Relaxed structures from a DFT study of a Ga vacancy near the interface of SiO2 on the polar faces of Al0.25Ga0.75N

They can include metastable forms and reference structures, such as a clean host or a free molecule. Learned potentials proposed many of the starting structures, and made any amorphous part.

A periodic cell (Al20Ga58H6N75O73Si33, charge -1, net moment 2 μB), relaxed in r2SCAN:
265
Lattice="11.4786 0 0 -0.4415 11.4701 0 0.8757 -0.6175 24.9292" pbc="T T T"
N 2.321 8.829 0.449
N 8.506 7.162 0.505
N 4.642 11.06 0.585
N 9.425 4.147 0.682
N 6.258 4.885 0.744
N 3.313 5.707 0.724
N 0.18 6.438 0.708
N 5.434 7.928 0.693
N 1.055 3.388 0.844
N 10.774 9.557 0.842
N 1.905 0.417 0.86
N 10.397 1.123 0.922
N 7.248 1.899 0.862
N 4.154 2.687 0.942
N 7.806 10.327 0.855
Ga 10.315 7.706 1.242
Ga 4.113 9.298 1.228
Ga 3.766 0.843 1.32
Ga 11.176 4.692 1.347
Ga 8.05 5.391 1.265
Ga 1.941 7.026 1.278
Ga 7.238 8.512 1.316
Al 1.075 10.063 1.277
Ga 6.81 0.083 1.358
Ga 9.039 2.383 1.409
Ga 2.808 3.965 1.432
Al 5.04 6.166 1.382
Al 9.511 10.849 1.444
Al 0.616 1.652 1.458
Ga 5.93 3.163 1.5
N 8.068 5.443 3.245
N 10.312 7.72 3.214
N 4.139 9.228 3.22
N 1.134 9.984 3.192
N 6.804 0.089 3.301
N 3.756 0.856 3.285
N 0.656 1.646 3.317
N 9.009 2.402 3.348
N 11.204 4.689 3.287
N 5.039 6.217 3.276
N 2.007 7.015 3.256
N 7.194 8.481 3.258
N 9.482 10.794 3.31
N 5.94 3.206 3.407
N 2.838 3.999 3.359
Ga 1.977 0.327 3.883
Ga 10.36 1.121 3.943
Ga 9.429 4.206 3.935
Al 6.352 4.976 3.927
Al 3.296 5.75 3.917
Ga 0.202 6.48 3.887
Ga 8.556 7.217 3.897
Al 5.458 7.988 3.87
Al 2.415 8.765 3.888
Ga 10.82 9.502 3.875
Ga 7.698 10.274 3.917
Ga 4.603 11.022 3.929
Ga 7.242 1.875 3.97
Ga 4.152 2.657 3.952
Ga 1.064 3.433 3.96
N 1.969 0.343 5.818
N 6.368 4.978 5.816
N 3.279 5.766 5.814
N 8.585 7.238 5.842
N 5.461 8.03 5.772
N 2.448 8.749 5.803
N 10.824 9.516 5.817
N 10.361 1.111 5.871
N 7.23 1.844 5.898
N 4.15 2.663 5.881
N 1.037 3.445 5.886
N 9.492 4.213 5.876
N 0.242 6.451 5.853
N 7.671 10.311 5.861
N 4.636 11.013 5.886
Al 1.983 7 6.438
Al 6.813 0.086 6.477
Ga 3.725 0.853 6.479
Ga 0.658 1.623 6.497
Ga 9.022 2.396 6.464
Ga 5.934 3.192 6.494
Ga 2.821 3.975 6.475
Al 11.233 4.702 6.472
Ga 8.125 5.459 6.521
Ga 5.058 6.257 6.521
Ga 10.366 7.745 6.472
Ga 7.233 8.502 6.482
Al 4.186 9.252 6.464
Ga 1.106 10.036 6.483
Ga 9.475 10.777 6.467
N 2.005 6.995 8.328
N 6.824 0.1 8.359
N 3.687 0.919 8.408
N 0.688 1.582 8.436
N 9.016 2.381 8.376
N 5.904 3.231 8.44
N 2.851 3.951 8.408
N 11.242 4.679 8.354
N 10.373 7.77 8.411
N 7.231 8.459 8.418
N 4.245 9.221 8.366
N 1.128 10.107 8.435
N 9.487 10.764 8.399
N 8.091 5.427 8.468
N 5.124 6.259 8.505
Al 4.15 2.691 8.946
Ga 10.346 1.101 8.986
Ga 7.233 1.883 9.013
Ga 9.476 4.155 9.022
Ga 0.224 6.474 8.972
Ga 2.462 8.795 8.994
Ga 7.702 10.259 9.017
Ga 4.585 11.07 8.995
Al 2 0.374 9.102
Ga 1.08 3.393 9.065
Al 6.368 4.956 9.148
Ga 3.332 5.725 9.059
Ga 8.615 7.22 9.075
Ga 10.846 9.546 9.115
Al 5.535 8.026 9.17
N 4.105 2.755 10.777
N 10.31 1.098 10.891
N 7.328 2.163 10.928
N 9.517 4.066 10.933
N 0.293 6.463 10.895
N 2.198 8.701 10.898
N 7.699 10.124 10.92
N 4.505 11.103 10.856
N 2.007 0.42 11.043
N 1.039 3.304 11.015
N 3.318 5.769 11.043
N 8.787 7.094 11.002
N 6.364 4.966 11.112
N 5.687 8.136 11.102
N 10.848 9.594 11.09
Al 1.982 6.947 11.344
Ga 3.869 0.989 11.492
Ga 11.265 4.67 11.542
Ga 9.382 10.806 11.505
Al 0.565 1.521 11.609
Al 9.086 2.356 11.587
Ga 5.802 3.118 11.608
Ga 8.231 5.334 11.644
Al 5.849 10.19 11.591
Ga 2.811 3.912 11.659
Ga 10.501 7.734 11.749
Ga 7.551 8.305 11.705
Ga 5.076 6.369 11.817
Ga 1.197 10.115 11.776
O 5.064 1.986 13.02
O 6.282 10.891 13.098
O 11.613 0.928 13.207
H 2.833 3.846 13.181
O 9.238 2.126 13.287
O 11.376 5.13 13.291
H 10.658 7.824 13.266
O 8.673 5.221 13.387
O 7.746 8.725 13.495
O 1.754 9.798 13.487
O 4.958 6.139 13.643
O 8.914 11.048 13.803
Si 10.197 1.044 13.994
Si 7.417 10.22 14.013
Si 10.059 5.232 14.2
O 3.111 7.729 14.528
Si 5.158 2.273 14.624
O 6.314 3.436 14.746
Si 2.678 9.295 14.69
O 4.061 10.154 14.756
Si 4.032 6.439 14.927
O 3.692 2.712 15.165
O 10.117 4.006 15.246
O 2.946 5.241 15.207
O 10.046 6.553 15.179
O 5.606 0.984 15.477
O 10.553 1.446 15.524
O 6.7 10.306 15.483
O 1.103 3.221 15.687
Si 5.166 10.851 15.714
Si 2.636 3.764 15.802
O 7.666 5.636 15.861
Si 11.013 2.938 16.022
Si 7.033 4.125 16.03
O 1.919 9.429 16.111
O 4.902 6.666 16.335
Si 8.878 6.686 16.268
O 8.57 8.279 16.515
O 8.045 3.064 16.712
O 10.861 9.648 16.673
O 5.816 4.332 17.09
O 4.69 10.535 17.233
Si 0.863 9.35 17.301
Si 9.399 9.41 17.341
O 2.888 3.829 17.378
O 10.536 3.05 17.587
Si 5.471 5.818 17.634
O 8.519 10.758 17.567
O 9.369 6.187 17.736
O 0.903 7.882 18.026
Si 8.966 2.982 18.051
O 1.267 10.5 18.392
O 6.814 6.307 18.468
O 4.294 5.653 18.726
O 8.722 1.596 18.827
Si 3.052 4.607 18.759
Si 4.78 10.984 18.781
Si 8.337 0.038 18.886
Si 8.319 5.791 18.906
O 9.792 8.964 18.859
O 6.76 -0.118 19.036
O 4.354 0.872 19.026
O 8.472 4.176 19.052
O 1.738 5.503 19.061
Si 1.281 7.026 19.357
O 4.308 9.733 19.727
O 3.33 3.403 19.791
Si 1.567 -0.386 19.901
O 2.034 1.155 20.076
Si 3.527 1.825 20.063
O 2.513 7.79 20.07
Si 9.821 9.869 20.212
O 8.518 10.81 20.217
O 8.793 6.492 20.281
O 11.477 6.869 20.346
O 11.069 10.886 20.347
Si 3.194 9.099 20.728
O 2.057 10.238 20.915
Si 10.064 7.123 21.066
O 9.869 8.713 21.324
O 4.381 1.861 21.434
O 5.808 -0.284 22.07
O 3.651 8.653 22.232
Si 5.269 1.141 22.555
O 10.042 6.445 22.563
O 5.356 4.168 23.237
O 1.572 7.307 23.248
O 6.149 8.627 23.16
O 6.465 1.923 23.332
O 11.482 4.291 23.274
O 2.765 4.688 23.347
O 10.233 1.909 23.373
O 8.79 4.08 23.383
O 7.389 6.235 23.414
O 1.566 0.86 23.482
O 4.683 6.598 23.542
Ga 6.033 10.368 23.526
O 8.223 -0.574 23.564
O 8.717 8.314 23.618
Si 2.725 8.368 23.555
O 10.352 10.329 23.61
O 4.144 0.658 23.701
Ga 7.029 3.699 23.725
Ga 1.206 5.568 23.685
Si 8.94 6.728 23.709
O 2.032 9.851 23.693
Si 10.227 3.453 23.795
Si 6.15 7.231 23.849
Ga 11.302 0.574 23.873
Si 4.215 5.062 23.855
Si 2.742 -0.06 24.028
Si 8.881 9.848 24.013
H 1.962 2.764 24.749
H 8.089 1.251 24.766
H 11.594 9.029 24.75
H 5.114 2.106 24.857

A periodic cell (Al20Ga58H6N75O73Si33, charge +3), relaxed in r2SCAN:
265
Lattice="11.4786 0 0 -0.4415 11.4701 0 0.8757 -0.6175 24.9292" pbc="T T T"
N 2.267 8.814 0.419
N 8.449 7.15 0.507
N 4.579 11.036 0.599
N 9.355 4.127 0.697
N 3.247 5.692 0.712
N 0.114 6.426 0.684
N 5.381 7.89 0.687
N 1.835 0.39 0.832
N 0.983 3.369 0.836
N 6.195 4.857 0.755
N 10.714 9.528 0.839
N 10.322 1.11 0.95
N 7.173 1.871 0.9
N 7.726 10.285 0.868
N 4.085 2.669 0.952
Ga 7.981 5.376 1.239
Ga 1.873 7.01 1.233
Ga 10.248 7.679 1.219
Ga 4.045 9.26 1.183
Al 1.015 10.037 1.238
Ga 3.687 0.82 1.278
Ga 11.11 4.679 1.314
Ga 7.167 8.473 1.302
Ga 6.743 0.051 1.357
Al 0.552 1.629 1.433
Ga 8.964 2.367 1.405
Ga 2.731 3.952 1.401
Al 4.967 6.138 1.363
Al 9.443 10.821 1.412
Ga 5.857 3.141 1.504
N 7.979 5.414 3.249
N 1.91 6.975 3.248
N 10.22 7.68 3.218
N 4.046 9.183 3.208
N 1.047 9.951 3.182
N 3.659 0.822 3.266
N 0.577 1.614 3.312
N 11.113 4.658 3.28
N 4.944 6.183 3.279
N 7.104 8.442 3.277
N 9.394 10.753 3.309
N 6.721 0.055 3.354
N 8.914 2.373 3.38
N 5.848 3.173 3.445
N 2.742 3.968 3.351
Al 5.355 7.951 3.842
Ga 10.738 9.456 3.832
Ga 1.887 0.29 3.854
Ga 10.281 1.085 3.884
Ga 4.036 2.617 3.906
Ga 0.968 3.406 3.932
Ga 9.341 4.189 3.906
Al 6.263 4.959 3.903
Al 3.196 5.715 3.891
Ga 0.111 6.443 3.864
Ga 8.467 7.176 3.879
Al 2.318 8.719 3.855
Ga 7.621 10.224 3.882
Ga 4.484 10.974 3.867
Ga 7.154 1.851 3.965
N 1.864 0.296 5.821
N 10.267 1.06 5.843
N 6.266 4.971 5.822
N 3.16 5.717 5.818
N 5.337 7.987 5.782
N 2.327 8.685 5.797
N 10.713 9.455 5.805
N 4.486 10.952 5.845
N 4.01 2.612 5.864
N 0.912 3.408 5.885
N 9.38 4.184 5.88
N 0.113 6.403 5.87
N 8.464 7.18 5.869
N 7.573 10.244 5.914
N 7.119 1.816 6.007
Al 6.64 -0.003 6.34
Ga 9.004 2.376 6.409
Ga 5.746 3.22 6.391
Ga 2.689 3.927 6.449
Al 1.85 6.942 6.422
Ga 7.1 8.408 6.423
Al 4.043 9.207 6.433
Ga 0.995 9.977 6.431
Ga 9.417 10.74 6.398
Ga 3.619 0.801 6.461
Ga 0.555 1.584 6.458
Al 11.112 4.657 6.476
Ga 8.025 5.405 6.544
Ga 4.922 6.215 6.497
Ga 10.243 7.693 6.458
N 6.639 0.016 8.278
Ga 7.098 1.862 8.34
N 1.84 6.911 8.341
N 3.601 0.851 8.429
N 0.539 1.529 8.409
N 8.928 2.312 8.387
N 5.763 3.208 8.412
N 2.728 3.882 8.403
N 11.074 4.596 8.386
N 10.191 7.715 8.429
N 4.085 9.168 8.352
N 0.978 10.033 8.398
N 9.376 10.708 8.412
N 7.979 5.374 8.544
N 4.989 6.202 8.526
N 7.062 8.428 8.515
Ga 7.573 10.239 8.549
Al 4.023 2.637 8.94
Ga 11.512 6.397 8.948
Al 1.854 0.312 8.992
Ga 10.243 1.028 9.046
Ga 0.952 3.328 9.042
Ga 3.184 5.65 9.036
Ga 2.283 8.716 8.95
Ga 9.336 4.063 9.132
Al 6.246 4.907 9.144
Ga 8.458 7.178 9.127
Al 5.318 7.973 9.126
Ga 10.73 9.462 9.094
Ga 4.463 10.962 9.06
N 6.501 1.432 10.697
N 3.947 2.683 10.814
N 1.869 0.352 10.882
N 7.553 1.666 10.927
N 11.517 6.412 10.879
N 2.24 8.629 10.887
N 10.261 0.932 10.96
N 0.904 3.247 10.99
N 4.363 10.903 10.967
N 9.34 3.932 11.098
N 6.244 4.915 11.138
N 3.127 5.698 11.052
N 8.434 7.236 11.122
N 10.802 9.447 11.09
Al 1.76 6.909 11.216
N 5.283 8.088 11.172
Ga 3.677 0.855 11.268
Ga 11.143 4.607 11.588
Al 0.525 1.473 11.683
Ga 2.588 3.868 11.678
Ga 7.085 8.451 11.665
Al 3.81 9.324 11.665
Ga 1.132 10.085 11.7
Ga 5.38 3.375 11.813
Ga 8.106 5.314 11.785
Ga 4.868 6.249 11.833
Ga 10.294 7.658 11.799
Ga 9.635 10.716 11.773
Al 9.322 2.216 12.011
O 7.775 10.152 12.329
O 8.158 1.335 13.103
O 10.77 2.176 13.089
O 2.623 9.691 13.116
O 0.75 0.242 13.161
O 5.359 2.202 13.151
H 2.802 3.777 13.188
O 11.478 5.205 13.271
H 10.351 7.856 13.32
O 8.803 5.347 13.444
O 5.135 6.148 13.638
Si 8.202 -0.17 13.654
O 9.871 -0.314 13.885
Si 11.06 0.886 14.09
Si 10.207 5.252 14.257
Si 5.383 2.598 14.732
O 3.79 8.043 14.721
Si 3.062 9.473 14.713
O 6.561 3.711 14.849
O 4.184 10.626 14.846
O 6.785 10.833 14.826
Si 4.365 6.556 15.026
O 3.891 3.066 15.109
O 10.235 3.893 15.141
O 3.085 5.563 15.211
O 10.309 6.513 15.287
O 11.219 1.449 15.567
Si 5.846 -0.247 15.711
O 5.788 1.353 15.664
O 1.308 3.554 15.659
Si 2.833 4.072 15.813
O 1.912 9.525 15.826
Si 11.293 3.054 16.021
O 7.963 5.673 16.007
Si 7.304 4.191 16.207
O 5.272 6.62 16.387
Si 9.156 6.73 16.396
O 8.77 8.318 16.491
O 10.976 9.778 16.652
O 8.298 3.052 16.773
Si 1.005 9.429 17.192
O 5.247 10.676 17.21
O 6.122 4.344 17.306
O 3.163 4.066 17.357
Si 9.533 9.479 17.357
O 10.794 3.149 17.558
O 8.575 10.781 17.581
Si 5.756 5.853 17.78
O 9.659 6.304 17.866
O 1.062 7.961 17.914
Si 9.248 3.027 18.103
O 1.525 10.56 18.24
O 7.092 6.38 18.57
Si 5.505 -0.366 18.803
Si 3.272 4.755 18.796
O 4.532 5.787 18.818
O 9.944 9.001 18.849
O 4.545 0.942 18.942
O 9.09 1.628 18.863
Si 8.558 0.114 18.962
O 1.943 5.635 19.046
Si 8.59 5.852 19.007
O 8.756 4.233 19.078
O 6.983 0.101 19.204
Si 1.441 7.151 19.304
Si 1.783 -0.293 19.749
O 3.534 3.49 19.744
O 4.546 9.809 19.661
O 2.172 1.272 19.855
O 2.661 7.976 19.95
Si 3.679 1.898 19.967
Si 10.046 9.9 20.207
O 11.303 10.905 20.207
O 11.669 6.961 20.336
O 8.749 10.846 20.256
O 9.012 6.534 20.393
Si 3.384 9.228 20.67
O 2.313 10.435 20.807
Si 10.29 7.188 21.142
O 4.428 1.865 21.392
O 10.119 8.785 21.357
O 5.76 -0.301 22.083
O 3.685 8.699 22.195
Si 5.241 1.137 22.558
O 10.186 6.504 22.647
O 5.319 4.144 23.24
O 1.588 7.283 23.18
O 6.137 8.615 23.183
O 11.462 4.228 23.301
O 2.718 4.67 23.334
O 6.434 1.898 23.367
O 10.125 1.884 23.405
O 8.757 4.111 23.393
O 7.39 6.229 23.389
O 1.49 0.858 23.488
O 4.658 6.579 23.519
Si 2.712 8.372 23.479
Ga 5.989 10.352 23.528
O 8.172 -0.574 23.598
Ga 1.158 5.559 23.641
O 8.704 8.306 23.573
O 1.992 9.842 23.633
O 4.078 0.677 23.682
Ga 6.994 3.68 23.709
Si 8.947 6.721 23.685
O 10.305 10.319 23.683
Si 10.174 3.434 23.798
Si 4.17 5.047 23.829
Si 6.131 7.199 23.827
Ga 11.231 0.574 23.879
Si 2.682 -0.068 23.988
Si 8.82 9.828 24.016
H 1.886 2.744 24.738
H 11.527 8.999 24.745
H 8.007 1.223 24.801
H 5.063 2.099 24.866

A periodic cell (Al20Ga58H6N75O73Si33, charge +2, net moment 1 μB), relaxed in r2SCAN:
265
Lattice="11.4786 0 0 -0.4415 11.4701 0 0.8757 -0.6175 24.9292" pbc="T T T"
N 8.51 7.145 0.511
N 2.329 8.816 0.459
N 4.649 11.052 0.589
N 9.434 4.133 0.692
N 3.321 5.698 0.726
N 0.189 6.426 0.715
N 5.438 7.922 0.694
N 6.264 4.874 0.755
N 1.91 0.403 0.874
N 10.404 1.111 0.933
N 7.255 1.888 0.875
N 1.063 3.374 0.851
N 10.777 9.539 0.855
N 7.809 10.32 0.875
N 4.162 2.674 0.952
Ga 10.319 7.688 1.23
Ga 4.12 9.291 1.214
Ga 3.771 0.83 1.306
Ga 11.186 4.678 1.336
Ga 8.057 5.375 1.254
Ga 1.952 7.015 1.266
Ga 7.242 8.502 1.303
Al 1.079 10.049 1.265
Ga 6.812 0.072 1.353
Ga 9.047 2.368 1.404
Ga 2.817 3.954 1.417
Al 5.047 6.158 1.372
Al 9.518 10.838 1.442
Al 0.622 1.638 1.456
Ga 5.937 3.151 1.496
N 10.322 7.701 3.223
N 4.15 9.215 3.229
N 1.141 9.967 3.199
N 6.814 0.071 3.316
N 3.763 0.838 3.295
N 0.664 1.626 3.327
N 11.216 4.668 3.293
N 8.079 5.423 3.25
N 5.05 6.203 3.28
N 2.018 6.998 3.266
N 7.205 8.465 3.265
N 9.493 10.776 3.324
N 9.019 2.38 3.361
N 5.948 3.185 3.417
N 2.848 3.98 3.36
Ga 1.985 0.308 3.865
Ga 10.371 1.102 3.934
Ga 4.158 2.639 3.933
Ga 1.078 3.413 3.939
Ga 9.438 4.186 3.913
Al 6.361 4.957 3.906
Al 3.309 5.729 3.894
Ga 0.215 6.459 3.861
Ga 8.562 7.197 3.875
Al 5.467 7.974 3.851
Al 2.427 8.751 3.869
Ga 10.831 9.483 3.854
Ga 7.709 10.256 3.9
Ga 4.612 11.006 3.912
Ga 7.251 1.857 3.957
N 1.978 0.319 5.827
N 6.378 4.953 5.813
N 3.297 5.736 5.807
N 8.592 7.211 5.845
N 5.473 8.014 5.776
N 2.463 8.737 5.81
N 10.836 9.49 5.824
N 10.377 1.083 5.891
N 7.242 1.822 5.909
N 4.155 2.64 5.887
N 1.053 3.416 5.884
N 9.502 4.184 5.875
N 0.259 6.422 5.862
N 7.688 10.288 5.878
N 4.649 10.998 5.903
Ga 9.034 2.372 6.438
Al 11.244 4.663 6.435
Al 2.009 6.979 6.388
Ga 10.376 7.714 6.423
Al 4.2 9.238 6.435
Ga 9.493 10.749 6.449
Al 6.828 0.066 6.454
Ga 3.732 0.834 6.454
Ga 0.677 1.604 6.481
Ga 5.94 3.167 6.462
Ga 2.828 3.95 6.452
Ga 8.136 5.425 6.483
Ga 5.072 6.235 6.478
Ga 7.246 8.478 6.451
Ga 1.115 10.016 6.455
N 11.253 4.627 8.339
N 2.055 6.978 8.295
N 6.844 0.072 8.375
N 3.694 0.884 8.418
N 9.031 2.348 8.376
N 5.905 3.2 8.432
N 2.854 3.924 8.414
N 10.387 7.719 8.399
N 7.25 8.43 8.424
N 4.267 9.217 8.381
N 9.515 10.72 8.43
N 0.713 1.562 8.455
N 8.098 5.385 8.461
N 5.144 6.245 8.488
N 1.13 10.079 8.455
Ga 0.277 6.423 8.83
Ga 10.374 1.08 8.949
Al 4.154 2.662 8.927
Ga 2.477 8.772 8.935
Ga 4.602 11.065 8.916
Ga 7.245 1.875 8.974
Ga 9.486 4.121 8.99
Ga 3.368 5.691 9.012
Ga 8.623 7.166 9.001
Ga 7.721 10.225 8.983
Al 2.009 0.35 9.102
Ga 1.092 3.368 9.07
Al 6.362 4.924 9.104
Al 5.551 7.996 9.132
Ga 10.868 9.473 9.071
N 0.409 6.402 10.747
N 4.098 2.72 10.771
N 10.341 1.051 10.87
N 7.319 2.13 10.913
N 9.521 4.031 10.933
N 2.236 8.703 10.873
N 7.739 10.081 10.931
N 4.569 11.147 10.863
N 3.374 5.743 11.019
N 8.788 7.013 10.995
N 2.019 0.379 11.089
N 1.023 3.3 11.092
N 6.332 4.933 11.073
N 5.704 8.147 11.112
Al 2.058 6.928 11.25
N 10.867 9.422 11.195
Ga 9.456 10.752 11.387
Ga 11.245 4.698 11.486
Ga 10.554 7.497 11.54
Ga 3.831 1.019 11.578
Al 9.092 2.304 11.557
Ga 5.794 3.095 11.599
Ga 8.168 5.238 11.597
Ga 7.582 8.266 11.598
Al 5.897 10.101 11.593
Al 0.558 1.49 11.662
Ga 2.83 3.913 11.662
Ga 5.09 6.332 11.834
Ga 1.199 10.071 11.819
O 10.866 5.943 12.944
O 5.032 1.937 13.021
O 6.319 10.764 13.104
O 11.535 0.84 13.223
H 2.892 3.882 13.184
O 9.187 2.083 13.252
O 8.384 5.194 13.386
O 1.683 9.714 13.511
O 7.854 8.755 13.575
O 5.019 6.242 13.656
Si 10.15 1.074 14.055
Si 9.78 5.506 14.101
H 8.46 8.201 14.108
O 8.842 11.101 14.131
Si 7.399 10.318 14.181
Si 5.123 2.282 14.638
O 3.137 7.773 14.564
O 6.232 3.487 14.718
Si 2.632 9.309 14.743
O 3.962 10.256 14.759
Si 4.07 6.494 14.948
O 10.335 4.292 14.971
O 9.657 6.864 15.007
O 3.663 2.709 15.175
O 3.012 5.264 15.156
O 5.629 1.008 15.475
O 10.534 1.683 15.492
O 1.133 3.345 15.61
O 6.564 10.262 15.551
Si 2.669 3.823 15.817
O 7.54 5.732 15.84
Si 5.052 10.89 15.78
Si 11.034 3.174 15.92
Si 6.95 4.194 16.002
O 1.86 9.457 16.138
Si 8.677 6.822 16.31
O 4.903 6.713 16.362
O 8.08 3.202 16.58
O 8.411 8.413 16.559
O 10.803 9.637 16.652
O 5.776 4.365 17.102
Si 0.799 9.377 17.335
O 4.567 10.597 17.278
O 10.514 3.353 17.45
O 2.869 3.914 17.389
Si 9.348 9.503 17.364
O 8.511 10.876 17.516
Si 5.44 5.855 17.673
O 9.317 6.278 17.679
Si 8.969 3.116 17.952
O 0.857 7.905 18.03
O 1.174 10.538 18.414
O 6.796 6.373 18.454
O 8.775 1.709 18.692
Si 5.202 -0.406 18.826
Si 8.332 0.167 18.834
Si 3.017 4.656 18.802
O 4.272 5.692 18.762
O 6.75 0.016 18.944
Si 8.301 5.863 18.899
O 9.735 9.059 18.87
O 8.434 4.252 18.984
O 4.325 0.937 19.074
O 1.707 5.557 19.098
Si 1.268 7.091 19.382
O 3.285 3.443 19.816
O 4.344 9.799 19.767
Si 1.532 -0.348 19.937
O 2.525 7.861 20.035
O 1.989 1.197 20.097
Si 3.481 1.87 20.116
Si 9.761 9.955 20.239
O 8.499 10.953 20.175
O 8.8 6.545 20.257
O 11.467 6.995 20.377
O 11.046 10.912 20.422
Si 3.206 9.15 20.737
O 2.065 10.287 20.917
Si 10.039 7.199 21.082
O 9.749 8.778 21.332
O 4.331 1.893 21.488
O 5.822 -0.249 22.054
O 3.65 8.677 22.233
Si 5.256 1.156 22.572
O 10.03 6.476 22.552
O 5.373 4.191 23.224
O 1.588 7.291 23.247
O 6.141 8.631 23.159
O 11.479 4.295 23.279
O 6.449 1.932 23.362
O 10.229 1.901 23.387
O 8.799 4.096 23.402
O 2.771 4.665 23.356
O 7.38 6.227 23.413
O 1.571 0.85 23.497
O 4.667 6.609 23.55
Ga 6.037 10.376 23.502
O 8.229 -0.579 23.575
Si 2.734 8.356 23.555
O 10.358 10.311 23.638
O 4.156 0.622 23.721
Ga 7.034 3.705 23.723
Ga 1.218 5.556 23.68
Si 8.932 6.712 23.712
O 8.697 8.3 23.659
O 2.021 9.83 23.72
Si 10.232 3.447 23.798
Si 4.22 5.061 23.848
Si 6.144 7.231 23.842
Ga 11.304 0.563 23.871
Si 2.743 -0.078 24.037
Si 8.88 9.838 24.027
H 8.097 1.24 24.778
H 1.968 2.744 24.754
H 11.594 9.017 24.763
H 5.139 2.094 24.867
